silicon contacted by amorphous Ti0.50Si0.50 (sample 1) with As in place of Si at site 1 of plane 2 (4 neighboring Si atoms) | a tunnelling model on HSE06+SOC | log10 of the specific contact resistance in Ω cm² -9.34
P for Si in plane 1 (site 5, with 1 Ti and 4 Si as neighbours) at a contact of amorphous Ti0.50Si0.50 on Si, wide sample 6 | a tunnelling model on HSE06+SOC | log10 of the specific contact resistance in Ω cm² -9.06